We ran r2SCAN with independent particles and G0W0's gap on NaSH (P21/m) (gap: G0W0, wavelength: 589, thickness: 500) and found that its spread of the onset of absorption between polarisations is 0.94 eV, its absorption coefficient at 589 nm is 0.00 per μm, its electronic permittivity by independent particles is 2.94 and its Abbe number is 37.3.

When KLiS2O7 (P1) (gap: HSE06, wavelength: 589, thickness: 500) is calculated with r2SCAN with independent particles and HSE06's gap, the spread of the onset of absorption between polarisations is 0.09 eV, the absorption coefficient at 589 nm is 0.00 per μm, the electronic permittivity by independent particles is 2.27 and the Abbe number is 80.8.

When KNiO2 (C2/m) (gap: own, wavelength: 589, thickness: 500) is calculated with r2SCAN+U with independent particles and r2SCAN+U's gap, the spread of the onset of absorption between polarisations is 0.08 eV, the absorption coefficient at 589 nm is 1.47 per μm, the limiting solar efficiency of a film 500 nm thick is 21.9 % and the electronic permittivity by independent particles is 6.08.

We ran r2SCAN with independent particles and HSE06's gap on calcium scandium oxide (CaSc2O4) (Cmcm) (gap: HSE06, wavelength: 589, thickness: 500) and found that its spread of the onset of absorption between polarisations is 0.53 eV, its absorption coefficient at 589 nm is 0.00 per μm, its electronic permittivity by independent particles is 3.89 and its Abbe number is 39.4.

When TlAgS (Pnma) (gap: HSE06, wavelength: 589, thickness: 500) is calculated with r2SCAN with independent particles and HSE06's gap, the spread of the onset of absorption between polarisations is 0.21 eV, the absorption coefficient at 589 nm is 8.45 per μm, the limiting solar efficiency of a film 500 nm thick is 27.2 % and the electronic permittivity by independent particles is 10.80.

When K4SeS2 (R-3m) (gap: G0W0, wavelength: 589, thickness: 500) is calculated with r2SCAN+rVV10 with independent particles and G0W0's gap, the spread of the onset of absorption between polarisations is 0.18 eV, the absorption coefficient at 589 nm is 0.00 per μm, the electronic permittivity by independent particles is 3.71 and the Abbe number is 14.4.

When Lu4BiO4Br (Imma) (gap: HSE06, wavelength: 589, thickness: 500) is calculated with r2SCAN with independent particles and HSE06's gap, the spread of the onset of absorption between polarisations is 1.08 eV, the absorption coefficient at 589 nm is 9.32 per μm, the limiting solar efficiency of a film 500 nm thick is 24.9 % and the electronic permittivity by independent particles is 7.24.

We ran r2SCAN+rVV10 with independent particles and HSE06's gap on barium copper thorium selenide (BaCu2ThSe4) (C2/m) (gap: HSE06, wavelength: 589, thickness: 500) and found that its spread of the onset of absorption between polarisations is 0.28 eV, its absorption coefficient at 589 nm is 1.67 per μm, its limiting solar efficiency of a film 500 nm thick is 14.7 % and its electronic permittivity by independent particles is 6.95.

When tetragonal SrWO4 (gap: HSE06, wavelength: 589, thickness: 500) is calculated with r2SCAN with independent particles and HSE06's gap, the spread of the onset of absorption between polarisations is 0.16 eV, the absorption coefficient at 589 nm is 0.00 per μm, the electronic permittivity by independent particles is 3.64 and the Abbe number is 40.7.